Compound & Case & Theory & Remark & Result \\
\hline
In on As's site near the interface of HfO2 on In-terminated InAs(001) & 8.2 Å into the InAs from interface 1, the upper cation-terminated (001) face of InAs against HfO2, at a site bonded to 4 In & r2SCAN & one site in one model; one charge is only metastable; the same calculation in HSE06 missed its lab check & thermodynamic charge-state transition energy (+1/0) from the valence band top of InAs 0.07 eV; thermodynamic charge-state transition energy (0/-1) from the valence band top of InAs 0.37 eV; thermodynamic charge-state transition energy (-1/-2) from the valence band top of InAs 0.70 eV \\
H_i near the Al2O3/InAs(001) interface with In termination & 7.1 Å into the InAs from interface 1, the upper cation-terminated (001) face of InAs against Al2O3, bonded to 1 As at charge +1, bonded to 1 In at charge -1 & TASK & one site in one model; a metastable level in HSE06; its depth differs with its charge; the same calculation in HSE06 missed its lab check & thermodynamic charge-state transition energy (0/-1) from the valence band top of InAs 0.25 eV \\